Simulation summary

crystal	space group	case	theory	remark	result
CaRuCoAs2	I-4m2	-	DFT-PBEsol	-	lattice parameter a 3.963 Å; unit cell dimension c 10.74 Å; density 6.889 g/cm³; mean nearest-neighbor separation 2.516 Å; shortest interatomic distance d_min 2.361 Å
TeAsCl	-	neutral point defect V_Te in a sheet, 36-atom simulation cell	DFT-PBEsol	doubtful	conduction band minimum below the vacuum level 4.90 eV
Cd3Hg2Se5	Imm2	Cl substituting for Se (site 1 of 3), 10% Cl	optPBE-vdW	-	computed ε(lowest unoccupied) − ε(highest occupied) 0.000 eV
Ca3In4Ge2	P31m, trigonal	neutral point defect Ge_i, 27-atom simulation cell	DFT-r2SCAN	-	max. displacement of host atoms 1.113 Å
K2MgH4Cr2O10	P-1, triclinic	point defect W_Cr, 1 of 6 replaced	AM05	doubtful: it includes the strain energy of another functional's geometry	energy of substitution -1.20 eV
BiSbS2I2	Pmn2_1, orthorhombic	atomically thin sheet, 1-layer	DFT (LDA)	-	conduction band minimum below the vacuum level 4.10 eV
Ga2Al	P4/mmm, tetragonal	point defect In_Ga, 1 of 36 replaced	DFT-PBEsol	-	energy of substitution 0.19 eV
SnPtO4	P2/m, monoclinic	neutral point defect Sn_Pt, 24-atom simulation cell, with respect to the elemental phases	BLYP	doubtful: it includes the strain energy of another functional's geometry	formation energy E_f -2.10 eV
HfPt2Se3Te3	Cm	-	r²SCAN+D3(BJ)	-	average interlayer spacing 6.127 Å
(010) Bi3AsTe3 surface	P2_1/m, monoclinic	10.8 Å thick	DFT-HSE06	doubtful: it includes the strain energy of another functional's geometry	surface energy 0.38 J/m2
Ca2AuGa	Fm-3m, cubic	point defect Cd_Ga, 1 of 8 replaced	DFT-HSE06	-	density of states within about 0.4 eV of the Fermi energy 0.474 states/eV per atom
(11-20) BaLaPd2P2 surface	P-3m1, trigonal	10.5 Å thick	DFT-r2SCAN	-	work function Φ 3.40 eV
(100) Sr2CuCrO3S surface	P4/nmm, tetragonal	9.7 Å thick	DFT-HSE06	-	largest on-site spin moment 2.510 μ_B
Ag5InSn	C2/c, monoclinic	point defect Hg_In, 1 of 4 replaced	DFT (LDA)	-	density of states within about 0.4 eV of the Fermi energy 0.266 states/eV per atom
(100) Hf5C4N surface	C2/m, monoclinic	18.7 Å thick	DFT-PBEsol	-	density of states within about 0.2 eV of the Fermi energy 0.297 states/eV per atom
ordered ScSe0.8S0.2	Immm, orthorhombic	neutral point defect V_Se (site 2 of 2), 30-atom simulation cell, with respect to the elemental phases	MS-PBEl	doubtful: it includes the strain energy of another functional's geometry	formation energy E_f 3.35 eV